| formula | symmetry | system | functional | remark | principal ¹⁷⁷Hf hyperfine value (smallest in size) [MHz] | principal ¹⁷⁷Hf hyperfine value (middle in size) [MHz] | principal ¹⁷⁷Hf hyperfine value (largest in size) [MHz] |
|---|---|---|---|---|---|---|---|
| HfO2 | Pca21 | Ta on Hf's site next to Y on Hf's site, charge -1, spin 1/2, about C1 symmetry, nucleus: Hf with 7 O at 2.03 to 2.24 Å, 3.39 Å from the atom with the most spin | HSE06 hybrid DFT | hardly checked against measurements for such a metal; the electron may be partly the host's own; the isotropic part lacks core polarization | 7.43 | 8.07 | 8.57 |